tetragonal intermetallic YCoIn5 in P4/mmm, no. 123, uniaxial [001] strain of +2.4% | PET-OMat-S (machine-learned potential) | average volume per atom: 22.8 Å^3/atom